Computed values

## the reaction RuO(OH)* + H* → RuO* + H2O* on Al/Ru-terminated RuAl(110)
harmonic transition-state theory on r2SCAN+rVV10//rev-vdW-DF2 results
remark: the same calculation in rev-vdW-DF2 missed its lab check on barriers; the saddle is only one stage's, and another may be higher; DFT didn't follow the whole path; the slab's lower magnetic state isn't used
log10 of the forward rate constant in s⁻¹ (200 °C, per site at unit coverages): -5.7
log10 of the forward rate constant in s⁻¹ (300 °C, per site at unit coverages): -2.3
log10 of the forward rate constant in s⁻¹ (400 °C, per site at unit coverages): 0.2
log10 of the backward rate constant in s⁻¹ (300 °C, per site at unit coverages): 7.7

## elementary step CH3OH* → CH3* + OH* over Ir(111) in the presence of 7.8 preadsorbed CO species per nm², periodic surface cell of 1.03 square nanometres
harmonic transition-state theory on RPBE//rev-vdW-DF2 results
remark: the layer rearranges into a higher form than its reference, and a lower one may exist; a lower path, on which other bonds change too, may exist; the reactant is unbound in this method, so this means little
log10 of the forward rate constant in s⁻¹ (200 °C): -12.1
log10 of the forward rate constant in s⁻¹ (300 °C): -7.7
log10 of the forward rate constant in s⁻¹ (400 °C): -4.6

## reaction Mo((CH3)3CNH2)((CH3)3CN)(NH)* → Mo((CH3)3CN)(NH)* + (CH3)3CNH2* on Mo/N-terminated β-Mo2N(001)
harmonic transition-state theory on rev-vdW-DF2 results
remark: this method missed its lab check on barriers
log10 of the forward rate constant in s⁻¹ (200 °C): 9.0
log10 of the forward rate constant in s⁻¹ (300 °C): 10.0
log10 of the forward rate constant in s⁻¹ (400 °C): 10.7

## dissociation of Co(CH2CHCH2)(CO)3* into Co(CH2CHCH2)(CO)2* and CO* on the Si-terminated CoSi2(111) slab precovered by CH2CHCH2 at 6.1 per nm², periodic surface cell of 1.49 square nanometres
harmonic transition-state theory on RPBE//rev-vdW-DF2 results
remark: the surface itself rearranges; a lower path may have been missed; may be too fast, as any rise to the separated fragments isn't counted; the reactant is unbound in this method, so this means little
log10 of the forward rate constant in s⁻¹ (200 °C): 7.2
log10 of the forward rate constant in s⁻¹ (300 °C): 8.5
log10 of the forward rate constant in s⁻¹ (400 °C): 9.4

## the reaction MoBr4* + SiI3* → MoBr3* + SiBrI3* on Mo/Si-terminated tetragonal MoSi2(110)
harmonic transition-state theory on rev-vdW-DF2 results
remark: this method missed its lab check on barriers
log10 of the forward rate constant in s⁻¹ (200 °C, per site at unit coverages): 0.5
log10 of the forward rate constant in s⁻¹ (300 °C, per site at unit coverages): 2.7
log10 of the forward rate constant in s⁻¹ (400 °C, per site at unit coverages): 4.2
log10 of the backward rate constant in s⁻¹ (300 °C, per site at unit coverages): 11.4

## reaction Ru(cymene)(chd)* + O* → Ru(cyclo[C(CH(CH3)2)CHCHC(CH2)CHCH])(chd)* + OH* on Ru(0001) precovered with 5.0 O per nm², 1.59 nm² cell, chd: 1,3-cyclohexadiene, cymene: p-cymene
harmonic transition-state theory on r2SCAN+rVV10//rev-vdW-DF2 results
remark: the same calculation in rev-vdW-DF2 missed its lab check on clean surfaces' barriers; may be too fast, as any rise to the separated fragments isn't counted
log10 of the forward rate constant in s⁻¹ (200 °C, per site at unit coverages): 0.2
log10 of the forward rate constant in s⁻¹ (300 °C, per site at unit coverages): 2.3
log10 of the forward rate constant in s⁻¹ (400 °C, per site at unit coverages): 3.9

## dissociation of MoO2(acac)2* into MoO(acac)2* and O* on Mo(321) predosed with 5.4 Si per nm², 1.67 nm² cell, acac: acetylacetonate
harmonic transition-state theory on r2SCAN+rVV10//rev-vdW-DF2 results
remark: the same calculation in rev-vdW-DF2 missed its lab check on clean surfaces' barriers; may be too fast, as any rise to the separated fragments isn't counted
log10 of the forward rate constant in s⁻¹ (200 °C): 10.6
log10 of the forward rate constant in s⁻¹ (300 °C): 10.9
log10 of the forward rate constant in s⁻¹ (400 °C): 11.1
log10 of the reaction probability per collision from the gas (300 °C): 0.0

## reaction Cu(dmap)2* + H* → Cu(dmap)* + Hdmap* on Al/Cu-terminated θ-CuAl2(101), Hdmap: 1-dimethylamino-2-propanol, dmap: 1-dimethylamino-2-propoxide
harmonic transition-state theory on optB88-vdW//rev-vdW-DF2 results
remark: the same calculation in rev-vdW-DF2 missed its lab check on barriers; a bond is so stretched that an adsorbate may be little more than its pieces; the barrier may be far too high, as the path may not begin at the reactant's lowest pose; only an estimate, as no saddle converged
log10 of the forward rate constant in s⁻¹ (200 °C, per site at unit coverages): 4.7
log10 of the forward rate constant in s⁻¹ (300 °C, per site at unit coverages): 6.2
log10 of the forward rate constant in s⁻¹ (400 °C, per site at unit coverages): 7.2

## reaction Ti(N(CH3)2)2Cl2* → Ti(CH3NCH2)(N(CH3)2)Cl2* + H* on Si-terminated C54-TiSi2(111) precovered with 13.9 H per nm², periodic surface cell of 1.36 square nanometres
harmonic transition-state theory on rev-vdW-DF2 results
remark: this method missed its lab check on clean surfaces' barriers; the surface itself rearranges; may include a further rebuilding of the surface; may be too fast, as any rise to the separated fragments isn't counted
log10 of the forward rate constant in s⁻¹ (200 °C): -1.1
log10 of the forward rate constant in s⁻¹ (300 °C): 1.3
log10 of the forward rate constant in s⁻¹ (400 °C): 3.0
log10 of the reaction probability per collision from the gas (300 °C, if the layer doesn't block it): -11.3

## CH2OH* dissociation to HCHO* + H* over ε-TaN(10-11) with N termination
harmonic transition-state theory on RPBE//rev-vdW-DF2 results
log10 of the forward rate constant in s⁻¹ (200 °C): 10.0
log10 of the forward rate constant in s⁻¹ (300 °C): 10.5
log10 of the forward rate constant in s⁻¹ (400 °C): 10.8
log10 of the backward rate constant in s⁻¹ (300 °C, per site at unit coverages): -5.0

## the reaction SiH2Cl2* → SiH2Cl* + Cl* on Si-terminated MnP-type RhSi(011) (axes b < a < c) precovered with 8.8 Cl per nm², 1.58 nm² cell
harmonic transition-state theory on rev-vdW-DF2 results
remark: this method missed its lab check on clean surfaces' barriers
log10 of the forward rate constant in s⁻¹ (200 °C): -5.9
log10 of the forward rate constant in s⁻¹ (300 °C): -2.8
log10 of the forward rate constant in s⁻¹ (400 °C): -0.7
log10 of the reaction probability per collision from the gas (300 °C, if the layer doesn't block it): -16.4

## reaction Hf(NH3)Cp2* → Hf(NH3)(Cp)* + (Cp)* on Hf/N-terminated HfN(100)
harmonic transition-state theory on r2SCAN+rVV10//rev-vdW-DF2 results
remark: the same calculation in rev-vdW-DF2 missed its lab check on barriers; the barrier may be far too high, as the path may not begin at the reactant's lowest pose
log10 of the forward rate constant in s⁻¹ (200 °C): 5.7
log10 of the forward rate constant in s⁻¹ (300 °C): 7.3
log10 of the forward rate constant in s⁻¹ (400 °C): 8.4
log10 of the backward rate constant in s⁻¹ (300 °C, per site at unit coverages): 8.6